We ran r2SCAN on an O atom (bonded to 2 In and 2 Zn; 2.88 Å from the defect) at an O vacancy holding two H (charge 0; as two H on metals; the missing O was bonded to 1 In and 3 Zn; nearest metals Zn at 1.9 Å, In at 2.0 Å, Zn at 2.1 Å, Zn at 2.9 Å and Zn at 3.1 Å) in reduced-density amorphous InGaZnO₄ (ρ = 4.75 g cm⁻³) (remark: such values missed their lab check; a learned potential made the glass) and found that its electric quadrupole coupling constant C_Q of the O-17 nucleus is -3.06 MHz and its quadrupolar asymmetry parameter η_Q is 0.72.